{"compound": "La₃BiN", "space_group": "P6₃/mmc, No. 194", "method": "r²SCAN+rVV10", "maximum ρλ over the transport axes [×10⁻¹⁶ Ω m²]": 26.1, "current spin polarisation P [%]": -9}
{"compound": "rhombohedral GaMo₄Se₈", "method": "r2SCAN", "dNN(Ga–Se) [angstrom]": 2.42, "dNN(Mo–Se) [angstrom]": 2.45}
{"compound": "SrPd₄AlSn₂", "space_group": "R-3m, No. 166", "method": "r2SCAN", "Vzz(Sr) [×10²¹ V/m²]": -1.71, "electric field gradient asymmetry η at the strontium nucleus": 0.00, "magnitude of e²qQ/h at the Sr site [MHz]": 12.6, "maximum strontium nuclear quadrupole resonance (NQR) frequency [MHz]": 2.10, "Vzz(Al) [×10²¹ V/m²]": -0.88, "electric field gradient asymmetry η at the aluminum nucleus": 0.00}
{"compound": "Y4AlBi", "space_group": "F-43m", "method": "r2SCAN", "magnetization M [μB/atom]": 0.1}